Calculated properties

Q: What does r2SCAN meta-GGA give for a freestanding sheet of Hf$_{4}$S$_{4}$SeTe$_{3}$?
A: The electron effective mass is 0.68 m0.

Task: estimate the HSE06 hybrid DFT result for Ag2InSbSe4 (Aem2).
Answer: electron effective mass 0.45 m0

Task: estimate the DFT (PBEsol) result for CsRb3Pd2H8 (P-4).
Answer: electron effective mass 1.03 m0

Task: estimate the DFT (PBEsol) result for Al6PAs5 (Cm) (remark: doubtful).
Answer: electron effective mass 0.31 m0